According to rev-vdW-DF2, one adsorbed F atom on the bare (100) surface of TiN (remark: not checked against measurements) has an energy of adsorption from the free atom (negative for stable adsorption) of -5.517 eV. At the RPBE level, a single ruthenium adatom on a pseudomorphic platinum monolayer on ruthenium (0001) (remark: the same calculation in r2SCAN+rVV10 missed its lab check on metal adatoms; the added element's arrangement is assumed) shows an energy of adsorption from the free atom (negative for stable adsorption) of -3.127 eV. At the RPBE level, an isolated Cu adatom on Ta(110) with 25% Co in the top layer (remark: the same calculation in r2SCAN+rVV10 missed its lab check on metal adatoms; the slab's magnetism may be an artefact; the added element's arrangement is assumed) shows an energy of adsorption from the free atom (negative for stable adsorption) of -3.145 eV. According to PBEsol, an isolated Mo adatom on W(110) with 25% Al in the top layer (remark: the same calculation in r2SCAN+rVV10 missed its lab check on metal adatoms; the added element's arrangement is assumed) has an energy of adsorption from the free atom (negative for stable adsorption) of -5.961 eV. According to r²SCAN+rVV10, a lone P ad-atom on Ni(111) (remark: not checked against measurements) has an energy of adsorption from the free atom (negative for stable adsorption) of -5.101 eV. According to r²SCAN+rVV10, one adsorbed Ru atom on the bare (110) surface of GaAs (remark: this method missed its lab check on metal adatoms; it lies within the top layers, so is no ordinary adatom; functionals disagree on its spin) has an energy of adsorption from the free atom (negative for stable adsorption) of -4.235 eV. According to PBEsol, a lone H ad-atom on Mo(110) (remark: not checked against measurements) has an energy of adsorption from the free atom (negative for stable adsorption) of -3.166 eV. According to r²SCAN+rVV10, an isolated Ru adatom on Cu(111) with 25% Pd in the top layer (remark: this method missed its lab check on metal adatoms; the added element's arrangement is assumed) has an energy of adsorption from the free atom (negative for stable adsorption) of -3.427 eV. According to PBEsol, a single Cu adatom on two layers of pseudomorphic Ru on Ir(111) (remark: the same calculation in r2SCAN+rVV10 missed its lab check on metal adatoms; the added element's arrangement is assumed) has an energy of adsorption from the free atom (negative for stable adsorption) of -3.512 eV. According to rev-vdW-DF2, an adsorbed Pt monomer on clean θ-TaN(0001) (Ta-terminated) (remark: the same calculation in r2SCAN+rVV10 missed its lab check on metal adatoms) has an energy of adsorption from the free atom (negative for stable adsorption) of -7.364 eV. At the RPBE level, a single Ru atom adsorbed on a pseudomorphic Cu bilayer on Co(0001) (remark: the same calculation in r2SCAN+rVV10 missed its lab check on metal adatoms; the added element's arrangement is assumed) shows an energy of adsorption from the free atom (negative for stable adsorption) of -2.865 eV. According to r²SCAN+rVV10, one adsorbed Co atom on the bare (10-10) surface of AlN (remark: this method missed its lab check on metal adatoms; functionals disagree on its spin) has an energy of adsorption from the free atom (negative for stable adsorption) of -2.722 eV.